diamond cubic Si (space group Fd$\bar{3}$m), osmium in an interstitial position (Os$_{\mathrm{i}}$), charge -1, spin 1/2, about D2d symmetry, nucleus: Si with 4 Si at 2.35 to 2.36 Å, 5.95 Å from the atom with the most spin, mean of 4 alike
functional: r²SCAN on HSE06 geometries
net spin on the atom (in its Voronoi cell): -0.002 electrons

4H-SiC (space group P6$_3$mc), missing silicon atom (V$_{\mathrm{Si}}$), 4H polytype, charge -3, spin 1/2, on the quasi-cubic site of Si, about Cs symmetry, nucleus: C with 3 Si at 1.78 to 1.79 Å, 3.39 Å from the atom with the most spin
functional: PBEsol on HSE06 geometries
remark: a mean over unlike nuclei or directions
net spin on the atom (in its Voronoi cell): 0.009 electrons